Computed values

* Zr2Ti2NbN5 [C2/m]: DFT (PBEsol) average DOS within approximately ±0.2 eV of the Fermi level 0.383 states/eV per atom
* hexagonal GaTaP [P6̄2m, no. 189], under uniaxial strain of +0.5% in the [0001] direction: DFT (PBEsol) average DOS within approximately ±0.2 eV of the Fermi level 0.466 states/eV per atom, strain-induced change in total energy 0.104 meV/atom, applied uniaxial stress (σ > 0 for tension) 0.575 GPa
* tetragonal ordered Hf₀.₅Ti₀.₅N [P4/mmm, no. 123]: MS2 average DOS within approximately ±0.2 eV of the Fermi level 0.391 states/eV per atom, average band velocity magnitude at EF 7.721 10⁵ m/s
* rhombohedral PbSiCSn [R3m, no. 160]: vdW-DF-C09 average DOS within approximately ±0.2 eV of the Fermi level 0.361 states/eV per atom, average band velocity magnitude at EF 8.267 10⁵ m/s
* Fe2CoPd [R3m], on the lattice of Fe2CoNi: RPBE average DOS within approximately ±0.2 eV of the Fermi level 1.093 states/eV per atom, average band velocity magnitude at EF 2.342 10⁵ m/s, DOS spin polarization near EF -65.48 %, maximum spin magnetic moment on a single atom 2.717 Bohr magnetons
* monoclinic In₄Au [C2/m, no. 12], [010] axis strained by +1.6%, remaining dimensions unchanged: DFT (PBEsol) average DOS within approximately ±0.2 eV of the Fermi level 0.409 states/eV per atom, strain-induced change in total energy 1.335 meV/atom, applied uniaxial stress (σ > 0 for tension) 0.934 GPa
* orthorhombic PbSi₃C₂Ge₂ [Cmm2, no. 35], under uniaxial strain of -1% in the [001] direction: GFN1-xTB (tight binding) average DOS within approximately ±0.2 eV of the Fermi level 0.257 states/eV per atom, strain-induced change in total energy 0.694 meV/atom, applied uniaxial stress (σ > 0 for tension) -1.098 GPa
* trigonal AlRhRu [P3m1, no. 156], fixed CoRhAl cell: DFT (PBEsol) average DOS within approximately ±0.2 eV of the Fermi level 0.601 states/eV per atom, average band velocity magnitude at EF 4.243 10⁵ m/s
* NbTaCr2N2 [P4mm]: DFT-LDA (remark: doubtful: the average over energy may be far from the value at the Fermi level itself, and can even change the other way) average DOS within approximately ±0.2 eV of the Fermi level 0.369 states/eV per atom
* TiSSe, isolated sheet: MS2 average DOS within approximately ±0.2 eV of the Fermi level 0.138 states/eV per atom
* monoclinic ZrGeSi [C2/c, no. 15], fixed TiGeSi cell: WC average DOS within approximately ±0.2 eV of the Fermi level 0.296 states/eV per atom
* rhombohedral In₂Cu₃Rh₃ [R3̄m, no. 166]: revPBE average DOS within approximately ±0.2 eV of the Fermi level 0.709 states/eV per atom